Computed values

InGa2AlAs4 (I-42m, no. 121) was studied in HSE, where its calculated smallest direct gap equals 1.302 eV. Within PBEsol+D3(BJ), AgZn2I5 (P1, no. 1) (at 3 GPa) is found to have a calculated smallest direct gap of 2.009 eV. Within HISS, Al5P3BiSb (R3m, no. 160) (+3.6% shear strain between [1-100] and [0001]) (remark: doubtful) is found to have a calculated smallest direct gap of 0.903 eV. MgS2 (Pa-3, no. 205) (-2% biaxial strain in the (001) plane) was studied in evGW@r²SCAN, where its calculated smallest direct gap equals 4.691 eV.